HSE06 on r2SCAN geometries gives an O atom (bonded to 1 Ga and 2 Zn; 2.56 Å from the defect) at an O vacancy holding one H (charge +1; as H on metal; the missing O was bonded to 1 Ga and 3 Zn; nearest metals Ga at 1.7 Å, Zn at 2.2 Å, Zn at 2.3 Å, Zn at 2.6 Å and Zn at 3.4 Å) in amorphous ternary oxide containing gallium and zinc in a mole ratio of 1 to 2 (remark: such values missed their lab check; a learned potential made the glass) a C_Q(¹⁷O) of 4.37 MHz.

RPBE//r2SCAN+rVV10 gives the reaction H(g) → H(surface) on (101̄0)-oriented β-phase Si₃N₄, starting from a bare surface, with 13.6 adsorbed H per square nanometer (cell area 1.32 nm²) (remark: not checked against measurements; a rebuilt layer, which a real surface needn't reach) a mean differential reaction energy over the range from zero to this coverage of -3.12 eV.

harmonic transition-state theory on optB88-vdW//rev-vdW-DF2 predicts that scission of surface-bound CHCCHCHCHC into surface-bound CHCCH and CHCHC on the N/Ti termination of TiN(100) (remark: the same calculation in rev-vdW-DF2 missed its lab check on barriers) has a base-10 logarithm of the forward reaction rate constant in s⁻¹ at 200 °C of -1.8, a base-10 logarithm of the forward reaction rate constant in s⁻¹ at 300 °C of 0.8, a base-10 logarithm of the forward reaction rate constant in s⁻¹ at 400 °C of 2.7 and a 300 °C reverse rate constant per site at unit coverages, log10(k/s⁻¹) of 8.2.

r2SCAN molecular dynamics predicts that the recoil ejection of O from the surface of surface-fluorinated bixbyite In₂O₃(111), 3.4 bridging F nm⁻² (25° off-normal (outward) kick at a random open azimuth to the O with 3 O-In bonds to the surface, height 0.63 Å below the highest atom, 7.707 eV, one trajectory, 1.78 nm² cell, 0 K) has a displacement of O along the outward surface normal after 6.69 fs of 0.57 Å, a displacement of O along the outward surface normal after 13.16 fs of 1.06 Å, a displacement of O along the outward surface normal after 21.05 fs of 1.53 Å, a displacement of O along the outward surface normal after 32.16 fs of 2.03 Å, a displacement of O along the outward surface normal after 47.5 fs of 2.54 Å and a displacement of O along the outward surface normal after 67.94 fs of 3.02 Å.